According to DFT (r2SCAN), rhombohedral MgSrLi2Cl6 [R3, No. 146] has a ΔH_f of -2.3 eV atom⁻¹.
According to DFT (r2SCAN), Ba2CrUS6 [C2/m] has a Cr–S nearest-neighbor distance of 2.40 Å, a U–S nearest-neighbor distance of 2.58 Å and a Ba–S nearest-neighbor distance of 3.17 Å.
According to r2SCAN+rVV10, monoclinic SnZnRbCl5 [C2/c, No. 15] has a theoretical smallest direct gap including spin–orbit coupling (SOC) of 3.04 eV.
According to hybrid DFT (HSE06), Ca2Co3O8 [P63mc] has a theoretical E_g^dir of 2.15 eV.
At the DFT (r2SCAN) level, orthorhombic AuPd4Mg [Cmmm, No. 65] shows an elastic constant C11 of 194 GPa, an elastic constant C12 of 133 GPa, an elastic constant C13 of 130 GPa, an elastic constant C22 of 194 GPa, an elastic constant C23 of 142 GPa and an elastic constant C33 of 188 GPa.
According to DFT (r2SCAN), Ti2CrB2 [P4/mbm] has a d_NN(B–B) of 1.80 Å, a Ti–B nearest-neighbor distance of 2.34 Å and a Cr–B nearest-neighbor distance of 2.37 Å.
At the r2SCAN shifted to the HSE06 gap level, rhombohedral NdLi3Se3 [R-3, No. 148] shows a zero-frequency electronic refractive index of 2.25, a high-frequency dielectric constant of 5.07, a RI at 589 nm of 2.39, an optical anisotropy Δn in the long-wavelength limit of 0.034, an optical birefringence at 589 nm of 0.046 and a reciprocal dispersive power of 12.
At the DFT (r2SCAN) level, CaY2S4 [Pnma] shows an Y 4d orbital occupancy per atom of 1.7, a S 3p orbital occupancy per atom of 4.9 and a DOS-weighted average of E − E_VBM over occupied S 3p states of -1.87 eV.
Measurements on As2Se3 (phase not stated) find an electron mass of 0.36 m_e. According to r2SCAN+rVV10, triclinic As2Se3 [P-1, No. 2] has an average electron effective mass of 0.62 m₀.
As measured, VO2 (P21/c) has a refractive index of 2.51 (at 630 nm). According to r2SCAN+U shifted to the HSE06 gap, VO2 [C2/m] has a refractive index at 589 nm in a direction 12° from the a axis of 2.39, a n_b(589 nm) of 2.55 and a n(589 nm) at 32° from c of 3.05.
At the DFT (r2SCAN) level, cubic CoV6Si [Pm-3, No. 200] shows an abs. cross section per particle volume (small sphere in water, 400–700 nm) of 11 μm²/μm³ and an abs. cross section per particle volume (small sphere in water, 700–1350 nm) of 2.5 μm²/μm³.
At the DFT (r2SCAN) level, orthorhombic ReBa3N4 [Pmn2_1, No. 31] shows a V_zz at the Re nucleus of 15.3 ×10²¹ V/m², an asymmetry parameter of the electric field gradient at Re of 0.04, a magnitude of C_Q(Re) of 716 MHz and a position of the highest-frequency peak in the rhenium NQR spectrum of 215 MHz.
According to r2SCAN+rVV10, orthorhombic Li2SbBr6 [Pnnm, No. 58] has a theoretical electronic band gap E_g with SOC included of 0.00 eV.
According to DFT (r2SCAN), orthorhombic CuSr2S3 [Immm, No. 71] has an abs. cross section per particle volume (small sphere in water, 400–700 nm) of 4.4 μm²/μm³ and an abs. cross section per particle volume (small sphere in water, 700–1350 nm) of 12 μm²/μm³.
At the r2SCAN+rVV10 level, monoclinic InRb3Cs2Br6 [C2/m, No. 12] shows a volume per atom of 42 Å³ per atom.
According to DFT (r2SCAN), orthorhombic Ga8Au3Mg3 [Immm, No. 71] has an interband ε_2 at 3 eV of 18 and an interband ε_2 at 5 eV of 4.1.
At the DFT (r2SCAN) level, monoclinic OsHgLa2O8 [C2/m, No. 12] shows a volume per atom of 15 Å³ per atom.
At the DFT (r2SCAN) level, tetragonal Ga8Ag4La [I4/mmm, No. 139] shows a perceptual lightness L* of 87, a colour parameter a* of 1, a b* value of 2 and a C*_ab of 2.
According to DFT (r2SCAN), orthorhombic TcZr2 [Cmcm, No. 63] has a V_zz at the Tc nucleus of 5.32 ×10²¹ V/m², an asymmetry parameter of the electric field gradient at Tc of 0.56, a magnitude of C_Q(Tc) of 16.6 MHz and a position of the highest-frequency peak in the technetium NQR spectrum of 2.69 MHz.
At the DFT (r2SCAN) level, orthorhombic AlW5Nb6 [Immm, No. 71] shows a Nb–W nearest-neighbor distance of 2.77 Å and a Nb–Al nearest-neighbor distance of 2.82 Å.
At the r2SCAN+rVV10 level, C19H14Cl3N2ORh [P-1] shows a V_zz at the Rh nucleus of -6.34 ×10²¹ V/m², an asymmetry parameter of the electric field gradient at Rh of 0.08, a V_zz at the O nucleus of -1.08 ×10²¹ V/m², an asymmetry parameter of the electric field gradient at O of 0.73, a magnitude of C_Q(O) of 0.669 MHz and a position of the highest-frequency peak in the oxygen NQR spectrum of 0.185 MHz.
At the DFT (r2SCAN) level, orthorhombic ZnPt6Ni5 [Cmmm, No. 65] shows a bare plasma frequency ω_pl of 5.54 eV, a Fermi-surface rms average of v_F of 4.43 ×10⁵ m/s, a bulk resistivity × electron mean free path of 9.32 ×10⁻¹⁶ Ω m², a plasma frequency along the direction where it is lowest of 5.13 eV, a ħω_p (max) of 5.84 eV and a product of bulk resistivity and mean free path (ρ_0λ) along the optimal axis of 8.24 ×10⁻¹⁶ Ω m².
At the DFT (r2SCAN) level, monoclinic TaZr2La3N6 [C2/m, No. 12] shows a spectral reflectance R(λ) at 450 nm of 13 %, a spectral reflectance R(λ) at 550 nm of 27 %, a spectral reflectance R(λ) at 633 nm of 69 % and a spectral reflectance R(λ) at 650 nm of 71 %.
According to r2SCAN+U, monoclinic TaScMn2O6 [P2_1/c, No. 14] has a hole eff. mass (6° from ab-plane normal) of 2.5 m₀, a m* of holes at 6° from the a-axis of 6.7 m₀ and a hole effective mass along the b axis of 7.8 m₀.
According to DFT (r2SCAN), tetragonal AlCu2BiS4 [I-42m, No. 121] has an Al–S nearest-neighbor distance of 2.26 Å, a Cu–S nearest-neighbor distance of 2.33 Å and a Bi–S nearest-neighbor distance of 2.71 Å.
According to r2SCAN+rVV10, monoclinic TiGaCuTe3 [P2_1/m, No. 11] has a perceptual lightness L* of 75, a colour parameter a* of 1, a b* value of 5 and a C*_ab of 5.
At the r2SCAN+rVV10 level, orthorhombic CH3KN2O [Pbca, No. 61] shows a shear modulus G of 11.8 GPa, an elastic modulus (E) of 30.6 GPa, a Poisson's ratio ν of 0.30, a D_calc of 1.95 g/cm3, a hydrostatic bulk modulus of 24.9 GPa and a Ranganathan–Ostoja-Starzewski anisotropy index of 0.59.
At the hybrid DFT (HSE06) level, cubic BaGe2S5 [Fd-3m, No. 227] shows a theoretical E_g^dir of 3.36 eV and a theoretical electronic band gap E_g with SOC included of 3.36 eV.
At the r2SCAN+rVV10 level, the 119Sn Mössbauer spectrum of C22H28Cl6O2Sn2 [P-1] shows a δ_IS (Sn, rel. to CaSnO3 or SnO2) of 1.32 mm/s, a quadrupole splitting (QS) at the Sn site of 2.02 mm/s, a V_zz at the Sn nucleus of -24.1 ×10²¹ V/m² and an asymmetry parameter of the electric field gradient at Sn of 0.27.
At the DFT (r2SCAN) level, monoclinic Zr2BaF10 [C2/c, No. 15] shows a linear pressure coefficient of E_g of 66.6 meV/GPa, a theoretical band gap volume deformation potential of -2.60 eV, a theoretical logarithmic volume derivative of the minimum direct bandgap of -2.98 eV and a hydrostatic bulk modulus of 39.0 GPa.
At the DFT (r2SCAN) level, Bi4(Te2O10)(IO3)2Cl2 [Cc] shows a Te 5p orbital occupancy per atom of 1.2, a DOS-weighted average of E − E_VBM over occupied Te 5p states of -5.45 eV, an I 5p orbital occupancy per atom of 2.3, a DOS-weighted average of E − E_VBM over occupied I 5p states of -5.01 eV, a Cl 3p orbital occupancy per atom of 5.5 and a DOS-weighted average of E − E_VBM over occupied Cl 3p states of -1.23 eV.
According to DFT (r2SCAN), LiPdAl2 [Fm-3m] has a ΔH_f of -0.7 eV atom⁻¹.